First-principles data

Formula, Case, Theory, Remark, Core-level In 3d5/2 binding-energy shift (relative to the substrate's own line) [eV]
bixbyite-phase In₂O₃ (111) surface after fluorination (3.4 × 10¹⁴ bridging F atoms/cm²), "surface In atom (bonded to 5 O, and to Cl of the adsorbate; 1.6 Å below the adsorbate-free surface's top heavy atom) beside reacted HCl (split into Cl (on In) and H (on O)), adsorbed at an areal density of 0.56/nm²", PBEsol ΔSCF on r²SCAN+rVV10 geometries, "its lab check passed, but had no case like this; other products may be lower", 0.86